| formula | space group | functional | remark | magnetic moment [μB per atom] |
|---|---|---|---|---|
| ThB2 | P6/mmm | GGA-PBE | - | 0.00 |
| W2Tb2Ge2C | C2/m | GGA-PBEsol | 4f moments left out | 0.00 |
| TlScS2 | R-3m | r2SCAN+rVV10 | - | 0.00 |
| W2NaCs3O8 | Pmn21 | r²SCAN | - | 0.00 |
| tetragonal TiSrO3 | - | r²SCAN | - | 0.00 |
| LaCuOS | P4/nmm | HSE | - | 0.00 |
| BiAuLa | F-43m | r²SCAN | - | 0.00 |
| WReSiB | Pmmm | r²SCAN | - | 0.00 |
| GaZnNd | P63mc | r²SCAN | 4f moments left out | 0.00 |
| AlCo2La2Ge | P4mm | GGA-PBEsol | - | 0.00 |
| TaAg2LiS4 | I-42m | r2SCAN+rVV10 | - | 0.00 |
| Bi2PdHf2 | I4/mmm | r²SCAN | - | 0.00 |
| Be4LaNaN4 | P4/nbm | r²SCAN | - | 0.00 |
| cubic SnK2Br6 | - | r²SCAN | - | 0.00 |
| AlBaGeH | P3m1 | r²SCAN | - | 0.00 |
| Ni2LaAs2 | P4/nmm | GGA-PBE | - | 0.00 |